{"formula": "PH3 adsorbed on β-Si3N4(0001) with 6.0 F and 6.0 NH per nm²", "case": "coverage 0.67 per nm², intact", "xc": "r2SCAN+rVV10", "min. nonbonded d(P···H), P in adsorbate, H in surface [Å]": 2.83, "largest Δd(P-H) on adsorption [Å]": -0.002}
{"formula": "PH3 adsorbed on TiN(111), with a full layer of NH in the places of the next N", "case": "coverage 1.08 per nm², intact", "xc": "r2SCAN+rVV10", "remark": "an idealized termination", "min. nonbonded d(P···H), P in adsorbate, H in surface [Å]": 2.83, "largest Δd(P-H) on adsorption [Å]": 0.002}
{"formula": "PH₃ on the Ge(100)-(2×1):H surface, one H on every dimer atom", "case": "intact molecule, surface coverage 0.78 nm^-2", "xc": "r2SCAN+rVV10", "min. nonbonded d(P···H), P in adsorbate, H in surface [Å]": 2.92, "largest Δd(P-H) on adsorption [Å]": -0.002}
{"formula": "PH2(tBu) adsorbed on α-cristobalite SiO2(101) with 4.9 single silanols per nm²", "case": "coverage 0.61 per nm², intact", "xc": "r2SCAN+rVV10", "min. nonbonded d(P···H), P in adsorbate, H in surface [Å]": 2.23, "largest Δd(P-C) on adsorption [Å]": -0.016}
{"formula": "Si(100)-(2×1) with one NH₂ and one H on each dimer (NH₂ all on the same side of the row) and adsorbed PH₃", "case": "intact molecule, surface coverage 0.85 nm^-2", "xc": "r2SCAN+rVV10", "min. nonbonded d(P···H), P in adsorbate, H in surface [Å]": 2.85, "largest Δd(P-H) on adsorption [Å]": -0.004}
{"formula": "PH₃ on θ-TaN(0001) with a full NH layer in place of the next N layer", "case": "intact molecule, surface coverage 1.12 nm^-2", "xc": "r2SCAN+rVV10", "remark": "an idealized termination", "min. nonbonded d(P···H), P in adsorbate, H in surface [Å]": 2.83, "largest Δd(P-H) on adsorption [Å]": 0.002}